First-principles data

We ran ωB97X-D3(BJ) on the product complex of the gas-phase ligand exchange Ir(Me-amd)(CO)2 + SiH2Cl2 → IrCl(CO)2 + SiH2ClN(C(CH3)(NCH3))(CH3) (singlet; Me-amd: N,N'-dimethylacetamidinate) and found that its r(Si–N) for the bond made in the reaction is 1.76 Å and its MBO of the Si–N bond that forms in the reaction is 0.99.